- Pu$_{3}$PbB in Pm$\bar{3}$m, cubic: r2SCAN largest atomic moment 4.48 μB, magnetisation 1.47 T, size of the spin polarisation at Fermi level 62 %, lead of parallel spins over the best other order 15 meV per magnetic atom
- CaFeMo$_{2}$O$_{8}$ in I$\bar{4}$, tetragonal: r2SCAN largest atomic moment 3.57 μB, magnetisation 0.00 T, lead of parallel spins over the best other order -3 meV per magnetic atom